Computed values

r²SCAN predicts that trigonal Ba6Rh2Ag (#162) has a ΔEf of -0.21 eV/atom. HSE06+D3 gives rhombohedral gallium sesquiselenide (#166) a ΔEf of -0.56 eV/atom. Experimentally, Ga2Se3 (phase not stated) has a formation enthalpy of -406 kJ/mol (298 K, emf cell).